With HSE06 (partly with r²SCAN force constants) + T-matrix and Boltzmann transport, we obtain for Cr on B's site in zinc-blende BP (F-43m) (charge -1, no free-carrier scattering, 1e20 defects/cm³, 300 K, relaxation-time approximation) (remark: the same calculation in r2SCAN missed its lab check on dopants that give free carriers; from a small supercell, whose images affect the defect strongly) a phonon frequency (below which 50% of the heat is carried) of 3.0 THz and a phonon mean free path (below which 50% of the heat is carried) of 840 nm.
With PBEsol (partly with r²SCAN force constants) + T-matrix and Boltzmann transport, we obtain for Ru at the Ga position in zinc blende gallium(III) phosphide (charge state +1, free-carrier scattering neglected, defect concentration 1 × 10²⁰ cm⁻³, T = 300 K, RTA) (remark: the same calculation in r2SCAN missed its lab check on dopants that give free carriers; the defect's scattering is probably a little low; from a small supercell, whose images affect the defect strongly) a phonon frequency (below which 50% of the heat is carried) of 1.8 THz and a phonon mean free path (below which 50% of the heat is carried) of 680 nm.
Calculations on Hf at the Si position in beta-trisilicon tetranitride (charge state -2, free-carrier scattering neglected, defect concentration 1 × 10²⁰ cm⁻³, T = 300 K, RTA) with HSE06 (partly with r²SCAN force constants) + T-matrix and Boltzmann transport (remark: the same calculation in r2SCAN missed its lab check on dopants that give free carriers; the defect's scattering is probably a little low; this method makes the pure crystal's conductivity far too high) yield a phonon frequency (below which 50% of the heat is carried) of 2.6 THz and a phonon mean free path (below which 50% of the heat is carried) of 77 nm.
Calculations on B in an interstitial position in wurtzite zinc(II) oxide (charge state +3, free-carrier scattering neglected, defect concentration 1 × 10²⁰ cm⁻³, T = 300 K, RTA) with HSE06 (partly with r²SCAN force constants) + T-matrix and Boltzmann transport (remark: the same calculation in r2SCAN missed its lab check on dopants that give free carriers; the defect's scattering is probably a little low; rough, as an atom is too loosely held to be harmonic) yield a phonon frequency (below which 50% of the heat is carried) of 2.5 THz and a phonon mean free path (below which 50% of the heat is carried) of 23 nm.
Calculations on B at the O position in IGZO (R3m, No. 160) (ordered model, (3 Ga + 1 Zn)-coordinated O site, charge +3, B relaxed off the site, like an interstitial beside a vacancy, no free-carrier scattering, 1e20 defects/cm³, 300 K, relaxation-time approximation) with r²SCAN + T-matrix and Boltzmann transport (remark: this method missed its lab check on dopants that give free carriers; the defect's scattering is probably a little low; the real, disordered material conducts heat much less well; its structure depends on the supercell's size) yield a phonon frequency (below which 50% of the heat is carried) of 1.2 THz and a phonon mean free path (below which 50% of the heat is carried) of 360 nm.
Calculations on Al in an interstitial position in tetragonal germanium oxide (charge state +3, free-carrier scattering neglected, defect concentration 1 × 10²⁰ cm⁻³, T = 300 K, RTA) with r²SCAN + T-matrix and Boltzmann transport (remark: this method missed its lab check on dopants that give free carriers; the defect's scattering is probably a little low) yield a phonon frequency (below which 50% of the heat is carried) of 3.3 THz and a phonon mean free path (below which 50% of the heat is carried) of 53 nm.
With HSE06 (partly with r²SCAN force constants) + T-matrix and Boltzmann transport, we obtain for substitutional Co in diamond-cubic germanium (neutral charge state, 1 unpaired electron, defect concentration 1 × 10²⁰ cm⁻³, T = 300 K, RTA) (remark: the same calculation in r2SCAN missed its lab check; leaves out scattering by the defect's spin or reorientation; from a small supercell, whose images affect the defect strongly) a phonon frequency (below which 50% of the heat is carried) of 1.1 THz and a phonon mean free path (below which 50% of the heat is carried) of 470 nm.
With HSE06 (partly with r²SCAN force constants) + T-matrix and Boltzmann transport, we obtain for F in an interstitial position in 4H-carborundum (P6₃mc, No. 186) (4H polytype, +1 charge state, defect concentration 1×10²⁰ cm⁻³, free-carrier scattering neglected, RTA at 300 K) (remark: the same calculation in r2SCAN missed its lab check on dopants that give free carriers; the defect's scattering is probably a little low; rough, as an atom is too loosely held to be harmonic) a phonon frequency (below which 50% of the heat is carried) of 3.8 THz and a phonon mean free path (below which 50% of the heat is carried) of 1000 nm.